Simulation summary

Within r2SCAN, Si-site V in the core of the 90° Si-core Shockley partial in SiC (#216) (Burgers vector 1/6⟨112⟩, line along ⟨110⟩, glide plane (111), core structure: glide set, with the double-period reconstruction, one defect per 12.3 Å of line) is found to have a nearest-neighbor distance of V at the dislocation core, charge state 0 of 1.98 Å, a Loewdin partial charge of the vanadium atom at the dislocation core, for overall defect charge 0 of 1.14 e, a local magnetic moment of V at the dislocation core, charge state 0 (Hirshfeld partitioning) of 0.96 μB, a distance r from the core center, most stable site, charge state 0 of 1.9 Å and an excess Voronoi volume, in the undecorated dislocation core, of the lowest-energy site for defect charge 0 of 9.2 %.